{"formula": "GaAl5P6", "sg": "P-4m2", "case": "neutral P vacancy (site 2 of 3), 48-atom cell, from the pure elements", "xc": "SevenNet-l3i5 (machine-learned potential)", "defect formation energy [eV]": 4.09}
{"formula": "rhombohedral ordered Sn0.1875Si0.8125", "sg": "No. 160", "case": "neutral V_Si (site 1 of 13), supercell of 48 atoms, under silicon-rich conditions", "xc": "DFT (PBEsol)", "remark": "doubtful: it relaxed to a cell whose proportions differ from the given one's by over 8%", "defect formation energy [eV]": 0.97}
{"formula": "trigonal Cr2NbMoN4", "sg": "No. 156", "case": "neutral N_i, relative to the pure elements, supercell of 32 atoms", "xc": "DFT (PBEsol)", "defect formation energy [eV]": 2.17}
{"formula": "monoclinic Sn3Ge4S3Te4", "sg": "No. 8", "case": "neutral S_Te (site 3 of 4), relative to the pure elements, supercell of 42 atoms", "xc": "rev-vdW-DF2", "remark": "doubtful: it includes the strain energy of another functional's geometry", "defect formation energy [eV]": -0.48}
{"formula": "orthorhombic LaScNi10", "sg": "No. 47", "case": "neutral V_Ni (site 1 of 5), relative to the pure elements, supercell of 24 atoms", "xc": "HSE06 hybrid DFT", "remark": "doubtful: it includes the strain energy of another functional's geometry", "defect formation energy [eV]": 1.13}
{"formula": "indium monotelluride", "case": "neutral V_Te in a sheet, supercell of 36 atoms, under indium-rich conditions", "xc": "DFT-LDA", "remark": "doubtful: it includes the strain energy of another functional's geometry", "defect formation energy [eV]": 1.89}
{"formula": "rhombohedral LaBiAl2O6", "sg": "No. 146", "case": "neutral La_Al (site 2 of 2), relative to the pure elements, supercell of 40 atoms", "xc": "r2SCAN+D3(BJ)-ATM", "defect formation energy [eV]": 4.87}
{"formula": "hexagonal Nb4AlC2As", "sg": "No. 187", "case": "neutral As_Nb (site 2 of 2), relative to the pure elements, supercell of 32 atoms", "xc": "SG4", "defect formation energy [eV]": 4.31}
{"formula": "triclinic Ti3Se5", "sg": "No. 2", "case": "neutral V_Se (site 4 of 5), supercell of 32 atoms, under titanium-rich conditions", "xc": "HSE06 hybrid DFT", "remark": "doubtful: it includes the strain energy of another functional's geometry", "defect formation energy [eV]": 1.46}
{"formula": "monoclinic SrRuCuO5", "sg": "No. 15", "case": "neutral V_Cu, relative to the pure elements, supercell of 32 atoms", "xc": "HSE06 hybrid DFT", "remark": "doubtful: it includes the strain energy of another functional's geometry", "defect formation energy [eV]": 1.50}
{"formula": "hexagonal Ti3Ru2Sn3", "sg": "No. 189", "case": "neutral Sn_Ru, relative to the pure elements, supercell of 24 atoms", "xc": "r2SCAN+SOC", "defect formation energy [eV]": 1.81}
{"formula": "elpasolite Cs2NaSbCl6", "case": "neutral V_Sb, relative to the pure elements, supercell of 40 atoms", "xc": "r2SCAN+D3(BJ)-ATM", "defect formation energy [eV]": 5.36}
{"formula": "trigonal Hf2ZrNb2S10", "sg": "No. 156", "case": "neutral Li_i, relative to the pure elements, supercell of 45 atoms", "xc": "rVV10", "defect formation energy [eV]": -1.83}
{"formula": "tetragonal Ba2PdAu3Zn4", "sg": "No. 115", "case": "neutral Au_Zn (site 3 of 3), relative to the pure elements, supercell of 30 atoms", "xc": "DFT (PBEsol)", "defect formation energy [eV]": 0.03}
{"formula": "orthorhombic Ca2IrO4", "sg": "No. 65", "case": "neutral V_O (4-fold site), relative to the pure elements, supercell of 28 atoms", "xc": "r2SCAN meta-GGA", "defect formation energy [eV]": 3.68}
{"formula": "rhombohedral Pb4SSeTe2", "sg": "No. 166", "case": "neutral Te_Pb (next to 3 Se and 3 Te), relative to the pure elements, supercell of 32 atoms", "xc": "AM05", "remark": "doubtful: it includes the strain energy of another functional's geometry", "defect formation energy [eV]": 2.20}